Within scalar-relativistic MP2, a two-atom system of uncharged N and Se in free space (lowest state found, head-on (180° c.m. scattering), c.m. energies) (remark: not checked against measurements; less sure, as one determinant describes the pair poorly) is found to have a distance of closest approach at 300 eV of 0.592 Å.